Within rev-vdW-DF2, CH3CH2I* → C2H5* + I* on Rh(111) precovered with 3.0 PF3/nm² (supercell area of 1.01 nm²) (remark: not checked against measurements) is found to have a reaction energy for separately adsorbed reactants and products of -1.18 eV.
Within r2SCAN+rVV10//rev-vdW-DF2, the reaction CHCHCHCC* + O* → CCHCHCC* + OH* on Ir(100) (remark: not checked against measurements) is found to have a reaction energy for separately adsorbed reactants and products of 0.11 eV.